Computed values

optB86b-vdW predicts that Mg$_{2}$OsRuO$_{8}$ [P2] (remark: doubtful: it includes the strain energy of another functional's geometry) has an energy of mixing from MgRuO4 and MgOsO4 in the P2/c structure of -12.68 meV/atom.